First-principles data

compound, space group, functional, remark, energy of mixing from Al4C3 and Ga4C3 in the R-3m structure [meV/atom]
Al3GaC3, "Pm, #6", r2SCAN0, doubtful: it includes the strain energy of another functional's geometry, 4.679